| compound | space group | case | method | remark | transition level ε(+1/0) measured from the VBM [eV] | ∂(ε(+1/0) − E_VBM)/∂P [meV/GPa] | ∂(E_CBM − ε(+1/0))/∂P [meV/GPa] |
|---|---|---|---|---|---|---|---|
| wurtzite AlN | P63mc | S on N's site next to a vacancy of N, in its lowest form at each charge | hybrid DFT (HSE06) | not checked against measurements | 4.04 | 8 | 36 |